When a Ru_Al center in sapphire (aluminum oxide) (charge +2, spin 3/2, about C3 symmetry, nucleus: Ru with 6 O at 1.89 to 1.96 Å, part of the defect and with the most spin) is calculated with PBEsol on HSE06 geometries (remark: not checked against measurements), the ¹⁰¹Ru NQCC (eQV_zz/h) is 5.69 MHz.